Compound  Symmetry  System  Theory  Result
AgTcO3  Pm-3m  -  r²SCAN, for the best-conducting or the mean polarisation  lowest plasmon energy ħω_p (highest-conductivity or averaged polarization) 11.59 eV
Ge₂TeSe  R3m, no. 160  -  r²SCAN with independent particles and G0W0's gap, at long wavelengths  IPA birefringence Δn(0) in the static limit 1.004; static refractive index in the independent-particle approximation 4.32
TaLiOCl₄  C2/m, no. 12  -  r²SCAN+rVV10  crystal density 3.96 g/cm³; decomposition energy (negative if stable) 27 meV per atom; cohesive energy (E_coh) 4.65 eV atom⁻¹
BeLiB₃N₄  R3m, no. 160  -  PBE  E_form -1.1 eV atom⁻¹
ZrBrCl  P3̄m1, no. 164  temperature: 300  r²SCAN+rVV10  four-phonon scattering rate of heat-carrying phonons normalized to their total rate at 300 K (Boltzmann equation, r2SCAN functional) 4 %; Λ50 at 300 K (phonon BTE, r2SCAN) 64.1 nm
V₅CN₄  P6̄m2, no. 187  -  r2SCAN  E_form -1.1 eV atom⁻¹
Bi₂IBr  C2/m, no. 12  temperature: 600, bands: hse06, doping: 20  Boltzmann transport at a constant relaxation time (r²SCAN's bands fitted to HSE06's, with spin-orbit coupling)  CRTA Seebeck coefficient α at an n-type carrier density of 10²⁰ cm⁻³ and 600 K -78 μV/K; n-type conductivity mass at 600 K and a doping level of 10²⁰ cm⁻³ 0.26 m_e; n-type Fermi surface complexity factor Nv*K* at 10²⁰ cm⁻³ and 600 K 1.3; maximum n-type power factor at 600 K (τ = 10 fs) 7.3 μW/(cm K²); n-type PF_max (best axis, 600 K, τ = 10 fs) 17.0 μW/(cm K²); n-type power factor anisotropy at 600 K (best-axis peak over worst-axis value at the same doping) 12.6
Pd₃RhH₄  Pm3̄m, no. 221  -  PBEsol  crystal density 10.64 g/cm³; DOS(EF) 0.47 per eV per atom